Calculated properties

| Formula | Space group | Theory | Result |
|---|---|---|---|
| BaTbCuO₂(BO₃) | P4bm | r2SCAN | largest altermagnetic splitting 0.05 eV; mean altermagnetic splitting 0.015 eV; lead of the best altermagnetic order over the best other 0.0 meV per magnetic atom |
| PbCuNiF₆ | P2₁ | r2SCAN | largest altermagnetic splitting 0.15 eV; mean altermagnetic splitting 0.017 eV; lead of the best altermagnetic order over the best other 3.1 meV per magnetic atom |
| CrVO₄ | Pnma | r2SCAN+U | largest altermagnetic splitting 0.09 eV; mean altermagnetic splitting 0.015 eV; lead of the best altermagnetic order over the best other 0.4 meV per magnetic atom |
| Fe₂AuF₃ | C2 | r2SCAN+U | largest altermagnetic splitting 0.70 eV; mean altermagnetic splitting 0.212 eV; lead of the best altermagnetic order over the best other 0.0 meV per magnetic atom |
| FeVF₄ | P2₁/c | r2SCAN+U | largest altermagnetic splitting 0.04 eV; mean altermagnetic splitting 0.008 eV; lead of the best altermagnetic order over the best other 4.7 meV per magnetic atom |
| Cs2MgCo2Se4 | P42/nnm | r2SCAN+rVV10 | largest altermagnetic splitting 0.44 eV; mean altermagnetic splitting 0.078 eV; lead of the best altermagnetic order over the best other 0.0 meV per magnetic atom |
| NaPrFe₂O₅ | P2₁2₁2₁ | r2SCAN | largest altermagnetic splitting 0.04 eV; mean altermagnetic splitting 0.008 eV; lead of the best altermagnetic order over the best other 24.9 meV per magnetic atom |
| VF₂ | Pbcn | r2SCAN+U+rVV10 | largest altermagnetic splitting 0.06 eV; mean altermagnetic splitting 0.006 eV; lead of the best altermagnetic order over the best other 0.1 meV per magnetic atom |
| Ca₃RhO₆ | R3̄c | r2SCAN | largest altermagnetic splitting 0.11 eV; lead of the best altermagnetic order over the best other 13.0 meV per magnetic atom |
| KTiF₄ | P2₁/m | r2SCAN+U | largest altermagnetic splitting 0.00 eV; mean altermagnetic splitting 0.001 eV; lead of the best altermagnetic order over the best other 0.0 meV per magnetic atom |
| CsAg₂F₅ | C2/c | r2SCAN | largest altermagnetic splitting 0.24 eV; mean altermagnetic splitting 0.038 eV; lead of the best altermagnetic order over the best other 11.0 meV per magnetic atom |
| OsO₂F | C2 | r2SCAN+rVV10 | largest altermagnetic splitting 0.29 eV; mean altermagnetic splitting 0.062 eV; lead of the best altermagnetic order over the best other 79.7 meV per magnetic atom |